compound; functional; remark; result
trigonal Se(10-10) with a wolframite InNbO₄(110) overlayer; r2SCAN+rVV10 with HSE06 band edges; -; "valence band lineup (InNbO₄ measured from Se) -2.31 eV; conduction band lineup (InNbO₄ measured from Se) 0.98 eV"
tetragonal ZnSiAs₂(110) with a cubic CeO₂(110) overlayer; r2SCAN+rVV10 with HSE06 band edges; -; "valence band lineup (CeO₂ measured from ZnSiAs₂) -2.70 eV; conduction band lineup (CeO₂ measured from ZnSiAs₂) -0.91 eV"
Pnma GeSe(100) on Fm-3m MgO(100); r2SCAN+rVV10 with HSE06 band edges; -; "valence band lineup (GeSe measured from MgO) 1.33 eV; conduction band lineup (GeSe measured from MgO) -4.03 eV"
cubic CdSe(110) with a tetragonal InGaAs₂(112) [zincblende (110)] overlayer, coincidence cell 2; DFT-HSE06; not checked against measurements; "valence band lineup (InGaAs₂ measured from CdSe) 0.88 eV; conduction band lineup (InGaAs₂ measured from CdSe) 0.08 eV"
sulvanite-type Cu₃TaTe₄(110) with a tetragonal HgCdTe₂(100) [zincblende (110)] overlayer; r2SCAN+rVV10 with HSE06 band edges; -; "valence band lineup (HgCdTe₂ measured from Cu₃TaTe₄) -0.06 eV; conduction band lineup (HgCdTe₂ measured from Cu₃TaTe₄) -1.26 eV"
Pnma YAlO3(110) on R-3c NaNO3(0001); r2SCAN+rVV10 with HSE06 band edges; -; "valence band lineup (YAlO₃ measured from NaNO₃) 1.39 eV; conduction band lineup (YAlO₃ measured from NaNO₃) 3.62 eV"
trigonal Si₃N₄(10-10) with a perovskite LaRhO₃(100) overlayer; r2SCAN+rVV10 with HSE06 band edges; -; "valence band lineup (LaRhO₃ measured from Si₃N₄) -0.21 eV; conduction band lineup (LaRhO₃ measured from Si₃N₄) -4.21 eV"
Amm2 BaTiO3(010) on F-43m InSb(110); r2SCAN+rVV10 with HSE06 band edges; -; "valence band lineup (BaTiO₃ measured from InSb) -3.10 eV; conduction band lineup (BaTiO₃ measured from InSb) 0.33 eV"
γ-Sr₂GeSe₄(100) with an orthorhombic GeSe(001) overlayer; r2SCAN+rVV10 with HSE06 band edges; -; "valence band lineup (GeSe measured from Sr₂GeSe₄) 1.50 eV; conduction band lineup (GeSe measured from Sr₂GeSe₄) 0.20 eV"
I-42d ZnGeP2(110) on F-43m ZnS(110); r2SCAN+rVV10 with HSE06 band edges; not checked against measurements; "valence band lineup (ZnGeP₂ measured from ZnS) 1.26 eV; conduction band lineup (ZnGeP₂ measured from ZnS) -0.27 eV"
trigonal Si₃N₄(10-10) with a perovskite YCrO₃(001) overlayer; r2SCAN+rVV10 with HSE06 band edges; -; "valence band lineup (YCrO₃ measured from Si₃N₄) -1.06 eV; conduction band lineup (YCrO₃ measured from Si₃N₄) -2.77 eV"
P-4m2 InGaAs2(100) [zincblende (110)] on Fm-3m GeTe(110); r2SCAN+rVV10 with HSE06 band edges; -; "valence band lineup (InGaAs₂ measured from GeTe) -0.64 eV; conduction band lineup (InGaAs₂ measured from GeTe) -0.36 eV"
rhombohedral NiTiO₃(0001) with a wolframite NiWO₄(010) overlayer; r2SCAN+rVV10 with HSE06 band edges; -; "valence band lineup (NiWO₄ measured from NiTiO₃) -0.70 eV; conduction band lineup (NiWO₄ measured from NiTiO₃) -0.98 eV"
tetragonal AgInSe₂(110) with a tetragonal CdGeAs₂(110) overlayer; r2SCAN+rVV10 with dielectric-dependent hybrid r2SCAN band edges; not checked against measurements; "valence band lineup (CdGeAs₂ measured from AgInSe₂) 0.55 eV; conduction band lineup (CdGeAs₂ measured from AgInSe₂) -0.04 eV"
I-42d AgGaTe2(110) on I-42d CdSnAs2(110); r2SCAN+rVV10 with HSE06 band edges; not checked against measurements; "valence band lineup (AgGaTe₂ measured from CdSnAs₂) -0.03 eV; conduction band lineup (AgGaTe₂ measured from CdSnAs₂) 0.84 eV"
tetragonal AgInSe₂(110) with a chalcopyrite AgGaTe₂(110) overlayer; r2SCAN+rVV10 with dielectric-dependent hybrid r2SCAN band edges; not checked against measurements; "valence band lineup (AgGaTe₂ measured from AgInSe₂) 0.61 eV; conduction band lineup (AgGaTe₂ measured from AgInSe₂) 0.72 eV"
chalcopyrite AgAlTe₂(101) with a tetragonal CdSnAs₂(101) overlayer, coincidence cell 2; DFT-HSE06; this method missed its lab check; "valence band lineup (CdSnAs₂ measured from AgAlTe₂) 0.60 eV; conduction band lineup (CdSnAs₂ measured from AgAlTe₂) -1.17 eV"
tetragonal Si₃Ge(112) [diamond structure (110)] with a tetragonal AlGaAs₂(100) [zincblende (110)] overlayer, coincidence cell 2; r2SCAN+rVV10; not checked against measurements; "valence band lineup (AlGaAs₂ measured from Si₃Ge) -0.48 eV; conduction band lineup (AlGaAs₂ measured from Si₃Ge) 0.44 eV"
chalcopyrite MgGeAs₂(101) with a tetragonal AgAlSe₂(101) overlayer, coincidence cell 2; r2SCAN+rVV10 with HSE06 band edges; this method missed its lab check; "valence band lineup (AgAlSe₂ measured from MgGeAs₂) -0.87 eV; conduction band lineup (AgAlSe₂ measured from MgGeAs₂) -0.08 eV"
PuBr3-type DyCl₃(010) with a tetragonal AgInSe₂(110) overlayer; r2SCAN+rVV10 with HSE06 band edges; 4f levels left out; "valence band lineup (AgInSe₂ measured from DyCl₃) 2.59 eV; conduction band lineup (AgInSe₂ measured from DyCl₃) -1.31 eV"
M'-GdTaO₄(001) with a cubic ZnSe(110) overlayer; r2SCAN+rVV10 with HSE06 band edges; 4f levels left out; "valence band lineup (ZnSe measured from GdTaO₄) 2.82 eV; conduction band lineup (ZnSe measured from GdTaO₄) -0.44 eV"
tetragonal ZnGeAs₂(100) with a SiO₂(001) [I-42d] overlayer; r2SCAN+rVV10 with HSE06 band edges; -; "valence band lineup (SiO₂ measured from ZnGeAs₂) -4.21 eV; conduction band lineup (SiO₂ measured from ZnGeAs₂) 2.59 eV"
tetragonal CdSnP₂(100) with a zinc-blende ZnTe(100) overlayer, coincidence cell 3; DFT-HSE06; not checked against measurements; "valence band lineup (ZnTe measured from CdSnP₂) 0.54 eV; conduction band lineup (ZnTe measured from CdSnP₂) 1.38 eV"
cubic AlAs(110) with a cubic ZnGa₂O₄(110) overlayer; r2SCAN+rVV10 with HSE06 band edges; -; "valence band lineup (ZnGa₂O₄ measured from AlAs) -3.00 eV; conduction band lineup (ZnGa₂O₄ measured from AlAs) -0.56 eV"
tetragonal AlGaAs₂(112) [zincblende (110)] with a tetragonal HgCdTe₂(100) [zincblende (110)] overlayer; r2SCAN+rVV10 with HSE06 band edges; -; "valence band lineup (HgCdTe₂ measured from AlGaAs₂) 0.22 eV; conduction band lineup (HgCdTe₂ measured from AlGaAs₂) -1.10 eV"
tetragonal CdSiAs₂(110) with a cubic GaAs(110) overlayer; r2SCAN+rVV10 with HSE06 band edges; not checked against measurements; "valence band lineup (GaAs measured from CdSiAs₂) 0.22 eV; conduction band lineup (GaAs measured from CdSiAs₂) 0.07 eV"
tetragonal CdZnTe₂(100) [zincblende (110)] with a cubic InSb(110) overlayer, coincidence cell 3; DFT-HSE06; this method missed its lab check; "valence band lineup (InSb measured from CdZnTe₂) 0.78 eV; conduction band lineup (InSb measured from CdZnTe₂) -0.67 eV"
tetragonal InGaP₂(112) [zincblende (110)] with an orthorhombic MgGeN₂(010) overlayer; r2SCAN+rVV10 with HSE06 band edges; -; "valence band lineup (MgGeN₂ measured from InGaP₂) -1.73 eV; conduction band lineup (MgGeN₂ measured from InGaP₂) 0.65 eV"
cubic Cu₃TaSe₄(110) with a zircon-type HfSiO₄(101) overlayer; r2SCAN+rVV10 with HSE06 band edges; -; "valence band lineup (HfSiO₄ measured from Cu₃TaSe₄) -2.65 eV; conduction band lineup (HfSiO₄ measured from Cu₃TaSe₄) 2.24 eV"
tetragonal RbAlF₄(001) with a trigonal Cs₂PtC₂(11-20) overlayer; r2SCAN+rVV10 with HSE06 band edges; -; "valence band lineup (Cs₂PtC₂ measured from RbAlF₄) 7.40 eV; conduction band lineup (Cs₂PtC₂ measured from RbAlF₄) -0.75 eV"
tetragonal InGaP₂(100) [zincblende (110)] with a tetragonal AlInAs₂(100) [zincblende (110)] overlayer; r2SCAN+rVV10 with HSE06 band edges; not checked against measurements; "valence band lineup (AlInAs₂ measured from InGaP₂) 0.29 eV; conduction band lineup (AlInAs₂ measured from InGaP₂) -0.09 eV"
tetragonal K₂MgH₄(001) with a cubic Ar(100) overlayer; r2SCAN+rVV10 with HSE06 band edges; -; "valence band lineup (Ar measured from K₂MgH₄) -6.82 eV; conduction band lineup (Ar measured from K₂MgH₄) -1.01 eV"